Calculated properties

| formula | symmetry | case | theory | remark | formation energy E_f [eV] |
|---|---|---|---|---|---|
| palladium bismuth arsenide Pd₇BiAs₂ | Fmmm, orthorhombic | neutral missing Pd atom (VPd) (10-fold site), relative to the pure elements, supercell of 30 atoms | DFT-LDA | doubtful: it includes the strain energy of another functional's geometry | 0.87 |